Calculated properties

* EI fragmentation TaCl(NH₂) + e⁻ → [NH₂]⁺ + TaCl + 2e⁻ (gas phase): B2GP-PLYP-D3(BJ)//ωB97X-D3(BJ) (remark: not checked against measurements; a ground state's spin is unsure; spin-contaminated) Eth (thermochemical, 0 K) 15.75 eV